First-principles data

Within HSE06 on r2SCAN geometries, a Zn atom (bonded to 4 O; 3.70 Å from the defect) at interstitial H (charge -1; as H on metal; nearest metals Zn at 1.7 Å, Zn at 1.8 Å, In at 3.1 Å, In at 3.4 Å and Zn at 3.7 Å) in amorphous InGaZnO4 with a low mass density of 5.24 g cm⁻³ (remark: such values missed their lab check; a learned potential made the glass; the structure isn't a minimum in HSE06; usually not the lowest form at this charge; includes a lasting rearrangement of the glass) is found to have a quadrupole coupling C_Q of ⁶⁷Zn of 26.6 MHz.
A Zn atom (bonded to 4 O at 1.91 to 2.10 Å) (the higher in coupling of 2 such) in amorphous mixed oxide of indium, gallium and zinc in the atomic proportions 5:1:6 (pristine, quenched model 3) was studied in r2SCAN meta-GGA (remark: such values missed their lab check; a learned potential made the glass), where its quadrupole coupling C_Q of ⁶⁷Zn equals 26.0 MHz and its field-gradient asymmetry η equals 0.49.
A Zn atom (bonded to 4 O; 2.64 Å from the defect) at interstitial H (charge -1; as a hydroxyl; nearest metals Ga at 2.5 Å, Zn at 2.6 Å, Zn at 2.6 Å, In at 2.6 Å and Zn at 2.7 Å) in amorphous mixed oxide of indium, gallium and zinc in the atomic proportions 1:1:4 was studied in r2SCAN meta-GGA (remark: such values missed their lab check; a learned potential made the glass; it may ionize in a larger cell; metals trap two of the electrons, and in HSE06 such forms are almost never as stable as charge +1; the sign means little, as η is near 1), where its quadrupole coupling C_Q of ⁶⁷Zn equals 23.9 MHz and its field-gradient asymmetry η equals 0.96.
A Zn atom (bonded to 4 O at 1.87 to 2.07 Å) in amorphous mixed oxide of indium, gallium and zinc in the atomic proportions 3:1:2 (pristine, quenched model 1) was studied in HSE06 on r2SCAN geometries (remark: such values missed their lab check; a learned potential made the glass), where its quadrupole coupling C_Q of ⁶⁷Zn equals -31.1 MHz.